DFT results

We ran r²SCAN+rVV10 on a surface O atom (bonded to 2 Ti, and to Ta of the adsorbate; level with the adsorbate-free surface's top heavy atom; one of 2 alike) beside the adsorbed product of the step Ta(NMe2)5 → Ta(NMe2)4* + NMe2* on clean (101) face of TiO<sub>2</sub> in the anatase structure (coverage 0.86 per nm²) (remark: the product may have lower forms) and found that its shortest bond length O-Ti is 1.94 Å, its longest bond length O-Ti is 2.13 Å and its bond length O-Ta (to the adsorbate) is 1.96 Å.
When a surface O atom (bonded to 3 Ti; level with the adsorbate-free surface's top heavy atom) beside intact adsorbed TaCl5 on O-terminated TiN(111) (1 ML of O on the sites of the next N layer, with H on one third of the O atoms) (coverage 1.08 per nm²) is calculated with r²SCAN+rVV10 (remark: an idealized termination; a bond of the surface opens), the shortest bond length O-Ti is 1.84 Å and the longest bond length O-Ti is 2.03 Å.